| compound | space group | theory | remark | heat of formation [eV/atom] | observed |
|---|---|---|---|---|---|
| CaGa3Al | #107 | DFT (LDA) | doubtful: it includes the strain energy of another functional's geometry | -0.4 | - |
| InSbSe2 | #123 | DFT-PBEsol | doubtful | -0.3 | - |
| Ca2IrRhN2 | #47 | DFT-HSE06 | - | -0.6 | - |
| Hf2NbSi | #123 | PET-OMAD-S (machine-learned potential) | - | -0.4 | - |
| Zn3BeN2O | #123 | DFT-r2SCAN | - | -0.5 | - |
| In4NAs2P | #156 | PET-MAD-S 1.6 (machine-learned potential) | - | -0.2 | - |
| ZrTi5Te4 | Cmmm | optB88-vdW | doubtful: it includes the strain energy of another functional's geometry | -0.5 | - |
| Li6PO5I | #216 | BLYP | doubtful: it includes the strain energy of another functional's geometry | -2.2 | - |
| SnSi5 | #44 | DFT (LDA) | - | 0.1 | - |
| Pt10PdAu | C2/m | DFT-HSE06 | - | 0.0 | - |
| KNO2 | #5 | DFT (LDA) | - | -1.2 | KNO2 (rhombic): formation enthalpy = -88.39 kcal/mol (298 K) |
| half-Heusler LiMgAs | - | DFT-PBEsol | - | -0.7 | - |
| Ta4CO | C2/m | DFT-PBEsol | - | -0.8 | - |
| MgAgSe2O6 | C2/m | SevenNet-l3i5 (machine-learned potential) | - | -1.0 | - |
| ordered Sc0.5In0.5YN2 | #12 | vdW-DF-cx | doubtful: it includes the strain energy of another functional's geometry | -1.7 | - |
| Ag2HgSnS2Se2 | #42 | optB88-vdW | doubtful: it includes the strain energy of another functional's geometry | -0.2 | - |
| Cs3Au2I | #71 | DFT-r2SCAN | - | -0.8 | - |
| Au3Cu5 | #65 | DFT-PBEsol | - | 0.0 | - |
| HfZrMoN2 | #160 | DFT (LDA) | - | -1.5 | - |
| TaNiCu2 | #99 | MACE-MPA-0 (machine-learned potential) | doubtful: it relaxed to a cell whose proportions differ from the given one's by over 8% | 0.0 | - |
| ScYN2 | #47 | PET-OMAD-S (machine-learned potential) | - | -1.9 | - |
| Cu3Sc3SiSe8 | P-4 | DFT-PBEsol | - | -0.8 | - |
| ordered Hg0.2Mg0.8Se0.8Te0.2 | #44 | PET-OMAD-S (machine-learned potential) | - | -0.9 | - |
| Al6P2As3Sb | #25 | PET-OMAD-S+D3(BJ) (machine-learned potential) | - | -0.3 | - |
| VPd2Ag | #123 | DFT-PBEsol | - | -0.2 | - |
| Nb2Fe3Co | #166 | DFT-HSE06 | doubtful | 0.0 | - |
| Sc4As3S | #65 | BEEF-vdW | - | -1.5 | - |
| Ca4TiSiO8 | Cmmm | MACE-MPA-0 (machine-learned potential) | - | -3.1 | - |
| ScZn2SbS6 | #146 | DFT-r2SCAN | - | -0.8 | - |
| Sc6In3PN2 | #12 | r2SCAN+D3(BJ) | - | -1.3 | - |
| Ba2NiSbO6 | #225 | SCAN | doubtful: it includes the strain energy of another functional's geometry | -2.2 | - |
| Ta2Ni3Rh | R-3m | DFT-HSE06 | - | -0.2 | - |